First-principles data

Ti3CrIr2 (space group Cmmm) by r²SCAN → R at λ = 450 nm 56 %, R at λ = 550 nm 63 %, R at λ = 633 nm 62 %, R at λ = 650 nm 62 %
LaAlS₃ (space group P2₁/c, monoclinic) by r2SCAN shifted to the HSE06 gap → n∞ 2.40, high-frequency dielectric constant 5.78, n at 589 nm 2.54, long-wavelength birefringence 0.081, birefringence (λ = 589 nm) 0.086, photon energy hν at the 1 per micron onset of direct absorption 2.96 eV
Cu₄AgZn₂ (space group Immm, orthorhombic) by r²SCAN → formation enthalpy 0.0 eV atom⁻¹
CaRu₂GeP (space group I4mm, tetragonal) by r²SCAN → EFG tensor eigenvalue Vzz for Ca -2.90 ×10²¹ V/m², asymmetry parameter of the electric field gradient at Ca 0.00, unsigned quadrupole coupling constant (QCC) of Ca 2.86 MHz, highest Ca NQR frequency 0.614 MHz, EFG tensor eigenvalue Vzz for Ru 4.86 ×10²¹ V/m², asymmetry parameter of the electric field gradient at Ru 0.24
SrEuMgWO₆ (space group F4̄3m, cubic) by r²SCAN → O 2p PDOS per atom integrated over occupied states 5.1, mean energy of the filled oxygen 2p states measured from the valence band edge -5.24 eV
Sn₆TeSe₃S₂ (space group C2/m, monoclinic) by r2SCAN+rVV10 → avg. Bader vol. (Sn) 24.1 Å3, avg. Bader vol. (Te) 36.5 Å3, avg. Bader vol. (Se) 30.1 Å3, avg. Bader vol. (S) 27.3 Å3
CsTlPdF₆ (space group Imma, orthorhombic) by r²SCAN → formation enthalpy -2.0 eV atom⁻¹
La₂YSn₂ (space group P4/mbm, tetragonal) by r²SCAN → total DOS at the Fermi energy calculated with SOC 0.62 per eV per atom
C₂₀H₁₇ClN₂O₄ (space group P1, triclinic) by r2SCAN+rVV10 → E_above_hull 385 meV/atom, cohesive energy (E_coh) 4.97 eV atom⁻¹, density ρ 1.53 g cm⁻³
KCr₄O₈ (space group I4/m, tetragonal) by r2SCAN+U → avg. Bader vol. (K) 17.5 Å3, avg. Bader vol. (Cr) 7.0 Å3, avg. Bader vol. (O) 11.9 Å3
C₆H₁₂N₄O₆ (space group P2₁/c, monoclinic) by r2SCAN + SOC → r2SCAN-calculated gap including spin-orbit effects 2.83 eV
BaNiGa (space group C2/m, monoclinic) by r2SCAN+rVV10 → ε2 at 3 eV excluding the intraband (Drude) term 7.3, ε2 at 5 eV excluding the intraband (Drude) term 4.5
AgCoPdO₄ (space group Imma, orthorhombic) by r2SCAN+U → Ag 4d PDOS per atom integrated over occupied states 9.7, mean energy of the filled silver 4d states measured from the valence band edge -2.11 eV, Co 3d PDOS per atom integrated over occupied states 7.2, mean energy of the filled cobalt 3d states measured from the valence band edge -2.49 eV, Pd 4d PDOS per atom integrated over occupied states 8.0, mean energy of the filled palladium 4d states measured from the valence band edge -3.95 eV
Cs₃Pa₂O₅F₂ (space group I4/mmm, tetragonal) by r²SCAN → formation enthalpy -3.3 eV atom⁻¹
TlInF4 (space group C2/c) by r²SCAN → Tl 6s PDOS per atom integrated over occupied states 1.8, mean energy of the filled thallium 6s states measured from the valence band edge -1.93 eV, Tl 6p PDOS per atom integrated over occupied states 0.4, mean energy of the filled thallium 6p states measured from the valence band edge -2.92 eV, In 5s PDOS per atom integrated over occupied states 0.4, mean energy of the filled indium 5s states measured from the valence band edge -5.94 eV
BaZrAs₂ (space group R3̄m, rhombohedral) by r2SCAN+rVV10 → absorption cross section per unit volume of a small sphere in water from 400 to 700 nm 14 μm²/μm³, absorption cross section per unit volume of a small sphere in water from 700 to 1350 nm 5.7 μm²/μm³